Computed values

Formula  Space group  System  Functional  Remark  Result
rhombohedral As₃NaZn₄  R-3m, #166  +0.8% strain applied along the [11-20] axis  WC  doubtful: the gap is so narrow that the bands may be crossed or inverted  calculated smallest direct gap 0.041 eV
V3Hf4Ga  Pmmm  -  HISS  -  net magnetic moment 1.00 μB/atom